DFT results

Calculations on the extrinsic stacking fault (ESF) on (111) in cubic CdS (cadmium sulfide) [F-43m] with r2SCAN (remark: not checked against measurements) yield a fault energy per unit area of -11.6 mJ/m² and an unrelaxed fault energy of -11.5 mJ/m².

Calculations on the surface step CCHCH(O)CHCC* + O* → CCHCH(O)CCC* + OH* on the (10-11) face of ruthenium with rev-vdW-DF2 (remark: this method missed its lab check; the barrier may be too low, as DFT didn't follow the whole path) yield an activation energy E<sub>a</sub> (reference: reactants adsorbed separately) of 1.76 eV.

With r²SCAN+rVV10, we obtain for a slab model of the tetragonal ZrO<sub>2</sub> (101) surface (P42/nmc, free-standing, 5 cation layers) (4 adsorbed H<sub>2</sub>O per face per 45 Å² surface unit cell, indices based on a 3.6 × 3.6 × 5.2 Å unit cell) (remark: this method missed its lab check) a γ<sub>surf</sub> (mean of both faces, relative to the crystal and free H2O at 0 K) of -0.3 J/m² and a ΔE per adsorbed H<sub>2</sub>O with respect to the clean film (negative when adsorption is favored) of -1.245 eV.

With r²SCAN with HSE06 band edges, we obtain for interstitial Ti in ZnInGaO4 [R3m] (with the pure elements as reservoirs) (remark: a lower state may be missing; an unsure finite-size correction; the guest may have taken a host atom's site; not checked against measurements) an E<sub>form</sub> (E<sub>F</sub> at midgap) of -4.96 eV and a q minimizing the formation energy E<sub>f</sub>(q) at E<sub>F</sub> = E<sub>g</sub>/2 above the VBM of 4 e.